Simulation summary

Calculations on a neutral Cl-on-Br antisite defect in a sheet of ZrBrCl (36-atom supercell) with r2SCAN+rVV10+SOC (remark: doubtful) yield a valence band maximum below the vacuum level of 4.2 eV.
Calculations on a two-dimensional crystal of GaInSTe with DFT-LDA (remark: doubtful) yield a valence band maximum below the vacuum level of 5.4 eV.
With HSE06 hybrid DFT, we obtain for a (110)-oriented surface of BiFeO4 (space group No. 109) (9.7 Å thick film) a valence band maximum below the vacuum level of 6.6 eV.
With GGA-PBEsol, we obtain for a (010)-oriented surface of AlGaAsSb (space group No. 26) (14.4 Å thick film) a valence band maximum below the vacuum level of 4.7 eV.
Calculations on the (001) surface of MgBi2O6 (space group P42/mnm) (19.6 Å film) with r2SCAN meta-GGA yield a valence band maximum below the vacuum level of 6.9 eV.
With HSE06@PBE, we obtain for a two-dimensional crystal of MoW3S7Se (space group No. 6) (2 layers thick) (remark: doubtful) a valence band maximum below the vacuum level of 5.2 eV.
With r2SCAN meta-GGA, we obtain for a two-dimensional crystal of Mo2Se3Te (space group No. 12) (thickness 1 layer) (remark: doubtful) a valence band maximum below the vacuum level of 5.6 eV.
Calculations on a (010)-oriented surface of GaAl4P3As2 (space group No. 8) (7.8 Å thick film) with GGA-PBEsol yield a valence band maximum below the vacuum level of 5.5 eV.